Calculated properties

CaAu5In (I-4m2, #119) was studied in DFT-r2SCAN, where its small-sphere absorption in water over the 400–700 nm range equals 23 μm²/μm³ and its small-sphere absorption in water over the 700–1350 nm range equals 4.0 μm²/μm³. Within DFT-r2SCAN, LaPdSn3 (I4mm, #107) is found to have a CIELAB lightness L* of 81, a CIE 1976 a* coordinate of 0.00, a CIELAB yellow-blue coordinate b* of 0.00 and a C* of 0.00. V2Co3Zn (P4/mmm, #123) was studied in r²SCAN+SOC, where its V orbital magnetic moment (spin quantization axis along c) equals 0.007 μ_B and its local orbital moment on V for spin quantisation along the a axis equals 0.005 μ_B. LaScS3 (Pnma) was studied in r²SCAN shifted to the HSE06 gap, where its n_∞ equals 2.58, its optical permittivity ε_opt equals 6.64, its index of refraction at 589 nm equals 2.77, its long-wavelength birefringence equals 0.043, its Δn(589 nm) equals 0.058 and its Abbe number (ν_d) equals 10. Y2IrSb (Amm2, #38) was studied in DFT-r2SCAN, where its Im ε_inter at ħω = 0.5 eV equals 29, its Im ε_inter at ħω = 0.75 eV equals 32, its Im ε_inter at ħω = 1 eV equals 31, its Im ε_inter at ħω = 1.25 eV equals 22, its Im ε_inter at ħω = 1.5 eV equals 15 and its Im ε_inter at ħω = 2 eV equals 17. Within DFT-r2SCAN, Ca3Ni4Ge4 (I-43m, #217) is found to have a plasma frequency of 2.94 eV, a root-mean-square Fermi velocity of 2.88 ×10⁵ m/s and a ρ_0 × λ of 17.9 ×10⁻¹⁶ Ω m². Ba3Pd3Ga (C2/m, #12) was studied in DFT-r2SCAN, where its density of electronic states at ε_F equals 0.42 per eV per atom. Sc3MgIr8 (P3m1, #156) was studied in DFT-r2SCAN, where its plasma frequency equals 2.34 eV, its root-mean-square Fermi velocity equals 2.97 ×10⁵ m/s, its ρ_0 × λ equals 29.1 ×10⁻¹⁶ Ω m², its ω_p,min equals 2.22 eV, its maximum plasma frequency equals 2.39 eV and its ρλ product along the best axis equals 28.1 ×10⁻¹⁶ Ω m².